Computed values

DD-PBE0 on HSE06 geometries run on GaN (gallium mononitride), H at an interstitial site (H_i), q = 0, S = 1/2, approximately C_3v symmetry (remark: this charge is never the stable one) finished: net spin magnetization summed over all Ga sites = 0.06 electrons, net spin magnetization summed over all H sites = 0.56 electrons, net spin magnetization summed over all N sites = 0.39 electrons
DD-PBE0 on HSE06 geometries run on monoclinic InGaZnO4 (indium gallium zinc oxide) (P2/m), pair made of the O vacancy and the In vacancy (VO–VIn), Ga and Zn ordered in rows, charge 0, spin 1/2, on the In site with 6 O at a mean 2.19 Å and the O site with 3 In and 1 Zn at a mean 2.12 Å, about Cs symmetry finished: net spin magnetization summed over all Ga sites = 0.00 electrons, net spin magnetization summed over all In sites = -0.01 electrons, net spin magnetization summed over all O sites = 1.00 electrons, net spin magnetization summed over all Zn sites = 0.01 electrons